Calculated properties

DFT-PBEsol gives ZrSiC₂ [P3m1] ((0001) biaxial strain, ε∥ = +2%, ε⊥ = 0) an E_strain of 11.21 meV atom⁻¹ and a mean in-plane stress (negative in compression) of 6.910 GPa. SevenNet-0 (machine-learned potential) gives Ga2CrTeO8 [Cmmm] (-1.2% biaxial strain in the (001) plane) an E_strain of 2.557 meV atom⁻¹ and a mean in-plane stress (negative in compression) of -3.232 GPa. MACE-MPA-0 (machine-learned potential) gives Sc₂IrAgAl₄ [Amm2] (-0.5% isotropic strain within the (010) plane) an E_strain of 0.456 meV atom⁻¹ and a mean in-plane stress (negative in compression) of -0.834 GPa. GFN1-xTB (tight binding) predicts that GaAl₃P₄ [Pmm2] (-0.75% isotropic strain within the (100) plane) has an E_strain of 0.910 meV atom⁻¹ and a mean in-plane stress (negative in compression) of -0.997 GPa. DFT-r2SCAN gives PtZr3S6Se2 [R-3m] (+1.6% uniaxial strain along [0001], other dimensions held) an E_strain of 1.385 meV atom⁻¹ and a uniaxial stress σ (positive in tension) of 1.262 GPa. DFT-r2SCAN gives Zn₂Hg₂SSe₃ [P3m1] (+2.4% isotropic strain within the (0001) plane) an E_strain of 8.637 meV atom⁻¹ and a mean in-plane stress (negative in compression) of 2.268 GPa. DFT-r2SCAN gives Mg₃Nb₆O₁₁ [P3̄m1] ((101̄0) biaxial strain, ε∥ = +1.5%, ε⊥ = 0) an E_strain of 6.971 meV atom⁻¹ and a mean in-plane stress (negative in compression) of 6.533 GPa. PET-OMat-S (machine-learned potential) gives Ga4N2PAs [Cm] (+1.12% shear strain between [010] and [100]) an E_strain of 0.348 meV atom⁻¹ and a shear stress of 0.551 GPa.